## Sr2Au4Ga3Ge (C222), indium-for-gallium substitution (4-fold site), site fraction 1/9
LDA results
remark: doubtful: it includes the strain energy of another functional's geometry
substitution energy E_sub: 0.20 eV

## Hg4S2SeTe (I-42m), iodine-for-tellurium substitution, site fraction 1/4
BEEF-vdW results
substitution energy E_sub: -0.39 eV

## In2Ga3P2Sb3 (Cm), Sn substituting for In (next to 2 P and 2 Sb), 1 in 6
PBEsol results
remark: doubtful
substitution energy E_sub: 0.55 eV

## K2AgCuTe2 (P-6m2), barium-for-potassium substitution, site fraction 1/8
r2SCAN+rVV10 results
remark: doubtful
substitution energy E_sub: -0.29 eV

## Y2RuNi (P4/mmm), lutetium-for-yttrium substitution, site fraction 1/16
PBEsol results
substitution energy E_sub: -0.20 eV

## orthorhombic W2C, phosphorus-for-carbon substitution, site fraction 1/8
r2SCAN results
substitution energy E_sub: 2.42 eV

## ScRh2NiB (P4/mmm), ruthenium-for-rhodium substitution, site fraction 1/12
PET-OMat-S (machine-learned potential) results
substitution energy E_sub: 0.65 eV

## Cd5Zn3S8 (P3m1), silver-for-cadmium substitution (site 2 of 5), site fraction 1/15
r2SCAN+D3(BJ)+SOC results
substitution energy E_sub: 2.16 eV

## Cd4ZnSeTe4 (I-4m2), indium-for-cadmium substitution (next to 4 Te), site fraction 1/20
PBEsol results
remark: doubtful
substitution energy E_sub: 0.82 eV

## AgCu3Al6 (P3m1), silicon-for-aluminum substitution (site 2 of 6), site fraction 1/18
r2SCAN results
substitution energy E_sub: 1.00 eV

## scheelite-type ScVO4 (I41/a), antimony-for-scandium substitution, site fraction 1/4
r2SCAN+D3(BJ) results
substitution energy E_sub: 7.08 eV

## La2YScO6 (R3), Ti substituting for La (site 2 of 2), 1 in 6
HSE06 results
remark: doubtful: the cell isn't fully relaxed
substitution energy E_sub: 0.97 eV

## Zr2Ir6B (P4/mmm), scandium-for-zirconium substitution, site fraction 1/8
r2SCAN results
substitution energy E_sub: 0.08 eV

## Ba3Zr2TaO9 (P-3m1), fluorine-for-oxygen substitution (next to 2 Zr), site fraction 1/18
r2SCAN results
substitution energy E_sub: 0.99 eV

## H2I3 (Fdd2), sulfur-for-iodine substitution (site 1 of 2), site fraction 1/18
optPBE-vdW results
remark: doubtful: it includes the strain energy of another functional's geometry
substitution energy E_sub: 1.02 eV

## CsLiCl2 (P4/nmm), selenium-for-chlorine substitution (6-fold site), site fraction 1/16
HSE06 results
remark: doubtful: it includes the strain energy of another functional's geometry
substitution energy E_sub: 3.40 eV

## GeSiO4 (Pmmm), fluorine-for-oxygen substitution (next to 3 Ge), site fraction 1/32
SevenNet-0 (machine-learned potential) results
substitution energy E_sub: 0.32 eV

## CrTi2MoN4 (P3m1), cobalt-for-chromium substitution, site fraction 1/4
r2SCAN results
remark: doubtful: it includes the strain energy of another functional's geometry
substitution energy E_sub: 1.14 eV

## 2H-WTe2 (P63/mmc), chlorine-for-tellurium substitution, site fraction 1/16
HSE06 results
remark: doubtful: it includes the strain energy of another functional's geometry
substitution energy E_sub: 0.35 eV

## WFeCo2 (P4/mmm), molybdenum-for-tungsten substitution, site fraction 1/8
PET-OMAD-S (machine-learned potential) results
substitution energy E_sub: 0.14 eV

## CsCl2 (I4/mmm), barium-for-cesium substitution, site fraction 1/10
r2SCAN results
remark: doubtful: the cell's symmetry or starting geometry may have kept it from a lower structure
substitution energy E_sub: -2.85 eV

## YPdAl5 (P4/mmm), Zn substituting for Pd, 1 in 4
PET-OMAD-S (machine-learned potential) results
substitution energy E_sub: 2.49 eV

## Hf3TiTe8, selenium-for-tellurium substitution (next to 3 Hf) in a sheet, site fraction 1/24
r2SCAN+SOC results
remark: doubtful: it includes the strain energy of another functional's geometry
substitution energy E_sub: -0.84 eV

## MnP-type WP, bismuth-for-phosphorus substitution, site fraction 1/16
r2SCAN+D3(BJ) results
substitution energy E_sub: 4.42 eV